dicesium chromium tetrachloride [No. 139], +2% biaxial strain parallel to (001); PBE; electronic density of states at the Fermi level N(EF) 0.114 states/eV per atom; spin polarization near the Fermi level 100 %; highest spin moment of any atom 3.382 μ_B; mean biaxial stress (tension positive) 0.707 GPa
HfSnS2Se2 [No. 10], +1% biaxial strain in (100), no Poisson relaxation; RPBE; electronic density of states at the Fermi level N(EF) 0.124 states/eV per atom
PtNiSi2 [Pmc21], -2.25% biaxial strain in the (001) plane, other dimensions held; r²SCAN; electronic density of states at the Fermi level N(EF) 0.204 states/eV per atom; strain energy 19.17 meV/atom; mean biaxial stress (tension positive) -10.84 GPa
simple cubic elemental tin, pressure: 0.5 GPa; PW91; electronic density of states at the Fermi level N(EF) 0.596 states/eV per atom
YHfZr3AlN2 [No. 156], pressure: 5 GPa; optB88-vdW; electronic density of states at the Fermi level N(EF) 0.580 states/eV per atom
gold; PBEsol; electronic density of states at the Fermi level N(EF) 0.281 states/eV per atom; average vF 13.39 10⁵ m/s; Hill shear modulus 24.46 GPa; VRH Young's modulus 70.14 GPa; elastic constant C12 166.8 GPa; elastic constant C44 36.35 GPa [experimental value: shear modulus = 28 GPa (hard), Young's modulus = 78.5 GPa (fcc, hard-drawn metal), C12 = 161 GPa (single crystal, 298 K), C44 = 41.5 GPa (fcc, single crystal, 298 K)]
RhSn [No. 194]; WC; electronic density of states at the Fermi level N(EF) 0.363 states/eV per atom; average vF 7.911 10⁵ m/s
Pb2HfTaO6 [No. 225]; LDA; electronic density of states at the Fermi level N(EF) 0.437 states/eV per atom
PdNi3Ge4 [No. 6], pressure: 10 GPa; PBE; electronic density of states at the Fermi level N(EF) 0.248 states/eV per atom
Si4Ge3C [No. 215], [111] axis strained uniaxially by -0.5%; PBE; electronic density of states at the Fermi level N(EF) 0.060 states/eV per atom; strain energy 0.272 meV/atom; stress along the uniaxial loading direction (positive for tension) -0.903 GPa
FePdAgIn [F-43m], at 8 GPa; AM05; electronic density of states at the Fermi level N(EF) 0.825 states/eV per atom; average vF 3.510 10⁵ m/s; spin polarization near the Fermi level -62.73 %; highest spin moment of any atom 3.033 μ_B
PtCo3GeSi3 [Pm], +2.4% biaxial strain in the (001) plane, other dimensions held; PBEsol; electronic density of states at the Fermi level N(EF) 0.382 states/eV per atom